Simulation summary

Calculations on GaN: the GaN(10−10) surface with 1 Mg and 1 O added, structure 3e9b0d with PBEsol yield an E_rel (start = 0) of -1.24 eV.

With r2SCAN meta-GGA, we obtain for InGe2SbO8 [C2/c] a net magnetic moment μ of 0.00 μB per atom.

With r2SCAN+rVV10, we obtain for the (001) facet of UTiO5 [P2221] (alternate slab termination) a surface energy σ of 0.95 J m⁻².

With r2SCAN meta-GGA, we obtain for MgCu3 [Pmmn] a calculated E_gap of 0.00 eV.

Calculations on AgInSn2S6 [C2/m] with DFT (PBEsol) yield an atomic volume of 22.5 A^3/atom.

With r2SCAN+rVV10, we obtain for the (103) facet of MoSi2-type Ti2Pd a workfunction of 4.27 eV.

With r2SCAN+rVV10, we obtain for Sr3Sc2O5Cl2 [I4/mmm] a crystal density of 4.25 g/cc, an E_compound − E_competing phases of -2 meV/atom and a cohesive energy per atom of 6.03 eV/atom.

With r2SCAN+rVV10, we obtain for CsSn2O2F5 [Cmmm] an energy separation between the highest and second-highest valence bands at the VBM k-point of 0.16 eV, a smallest splitting between the lowest and next conduction bands near the conduction band minimum of 2.76 eV and a smallest energy separation to the next band among states near the valence band maximum of 0.00 eV.

Calculations on TiTa2O7 [I-4m2] with r2SCAN+rVV10 yield a crystal density of 6.65 g/cc, an E_compound − E_competing phases of 34 meV/atom and a cohesive energy per atom of 7.33 eV/atom.

Calculations on GeSi4O(AsO4)6 [R-3] with r2SCAN meta-GGA yield a crystal density of 3.55 g/cc, an E_compound − E_competing phases of 24 meV/atom and a cohesive energy per atom of 4.92 eV/atom.

Calculations on LaTeCl [Pnma] with r2SCAN+rVV10 yield a crystal density of 5.92 g/cc, an E_compound − E_competing phases of -28 meV/atom and a cohesive energy per atom of 5.05 eV/atom.

With HSE06 hybrid DFT, we obtain for LuAgTe2 [P-421m] a calculated min. direct gap of 1.45 eV.